DFT results

compound	space group	case	theory	volume [Å^3/atom]
Hf₃Se₅Te₃Ti	#156	P = 8 GPa	r2SCAN+rVV10	23
FNa₃Te	#221	+2.4% uniaxial strain parallel to [111]	r²SCAN	21
Mg2CdHgTe4	P3m1	+2% biaxial strain in the (0001) plane	SevenNet-l3i5+D3(BJ) (machine-learned potential)	35
Ag₂CuPbTe₄	#121	-	PBEsol	31
RuW	#129	-	LDA	14
Al₃AsP₂	#44	-	LDA	21
HfTe₂	#164	P = 1 GPa	r2SCAN+D3(BJ)	30
AlNbW	#74	-	HSE06	16